[HSE06 on r2SCAN+rVV10 geometries] zinc blende Zn0.67Mg0.33O with Sn on 2.08% of the cation sites and compensating vacancies on 2.08% of the cation sites, stress-free, one quasi-random Zn30Mg16SnO48 cell (remark: not checked against measurements): VBM relative to wurtzite, aligned at the anions = 0.08 eV, conduction band minimum relative to that of the wurtzite phase, anion-aligned = -0.21 eV
[HSE06 on r2SCAN+rVV10 geometries] zinc blende ZnO doped with 41.7% Cd on the cation sites, σ = 0, single SQS configuration, Zn₂₈Cd₂₀O₄₈ (remark: not checked against measurements): VBM relative to wurtzite, aligned at the anions = 0.00 eV, conduction band minimum relative to that of the wurtzite phase, anion-aligned = -0.10 eV
[HSE06 on r2SCAN+rVV10 geometries] layered hexagonal (held flat) GaN with Zn on 12.5% of the cation sites and Ti on 12.5% of the cation sites, stress-free, one quasi-random Ga36Zn6Ti6N48 cell (remark: not checked against measurements): VBM relative to wurtzite, aligned at the anions = 0.35 eV, conduction band minimum relative to that of the wurtzite phase, anion-aligned = 0.35 eV
[HSE06 on r2SCAN+rVV10 geometries] calcium- and oxygen-doped cubic rocksalt Al₀.₆₇Sc₀.₃₃N (4.17% of cation sites and 4.17% of anion sites, respectively), σ = 0, single SQS configuration, Al₃₀Sc₁₆Ca₂N₄₆O₂ (remark: not checked against measurements): VBM relative to wurtzite, aligned at the anions = 0.70 eV, conduction band minimum relative to that of the wurtzite phase, anion-aligned = -0.78 eV